Computed values

crystal  space group  theory  modulus of the tantalum nuclear quadrupole coupling e²Qq/h [MHz]  max. NQR freq. (Ta) [MHz]
PtAlTaO6  P42nm  r2SCAN  964  199